compound & space group & functional & result \\
\hline
tetragonal Ba2Zr2O5 & P4/mmm & r2SCAN & interband ε_2 at 0.5 eV 18; interband ε_2 at 0.75 eV 12; interband ε_2 at 1 eV 7.1; interband ε_2 at 1.25 eV 4.4; interband ε_2 at 1.5 eV 3.5; interband ε_2 at 2 eV 2.2 \\
monoclinic ThRuGa2 & P2_1/m & r2SCAN & interband ε_2 at 0.5 eV 46; interband ε_2 at 0.75 eV 34; interband ε_2 at 1 eV 26; interband ε_2 at 1.25 eV 23; interband ε_2 at 1.5 eV 26; interband ε_2 at 2 eV 26 \\
orthorhombic Ba5Cd2Sb5F & Cmcm & r2SCAN+rVV10 & interband ε_2 at 0.5 eV 0.57; interband ε_2 at 0.75 eV 0.45; interband ε_2 at 1 eV 1.1; interband ε_2 at 1.25 eV 1.4; interband ε_2 at 1.5 eV 2.7; interband ε_2 at 2 eV 7.1 \\
orthorhombic Nb12MoIn3 & Pmmm & r2SCAN & interband ε_2 at 3 eV 17; interband ε_2 at 5 eV 11 \\
tetragonal TaPd6Ag & P4/mmm & r2SCAN & interband ε_2 at 3 eV 18; interband ε_2 at 5 eV 6.3 \\
orthorhombic CaAuGaAl & Cmc2_1 & r2SCAN & interband ε_2 at 0.5 eV 33; interband ε_2 at 0.75 eV 31; interband ε_2 at 1 eV 22; interband ε_2 at 1.25 eV 20; interband ε_2 at 1.5 eV 22; interband ε_2 at 2 eV 23 \\
tetragonal LaIrC & P4_2/mmc & r2SCAN & interband ε_2 at 0.5 eV 10; interband ε_2 at 0.75 eV 15; interband ε_2 at 1 eV 23; interband ε_2 at 1.25 eV 14; interband ε_2 at 1.5 eV 14; interband ε_2 at 2 eV 12 \\
TiNbMo2 & P4/mmm & r2SCAN & interband ε_2 at 3 eV 19; interband ε_2 at 5 eV 16 \\
tetragonal ZrTaNb2 & P4/mmm & r2SCAN & interband ε_2 at 3 eV 16; interband ε_2 at 5 eV 16 \\
Y6IrAg5 & Cmmm & r2SCAN & interband ε_2 at 3 eV 6.5; interband ε_2 at 5 eV 7.7 \\
orthorhombic YbPdSn & - & r2SCAN & interband ε_2 at 0.5 eV 85; interband ε_2 at 0.75 eV 53; interband ε_2 at 1 eV 30; interband ε_2 at 1.25 eV 20; interband ε_2 at 1.5 eV 17; interband ε_2 at 2 eV 13 \\
cubic BaNi4Sb12 & Im-3 & r2SCAN & interband ε_2 at 3 eV 21; interband ε_2 at 5 eV 6.6 \\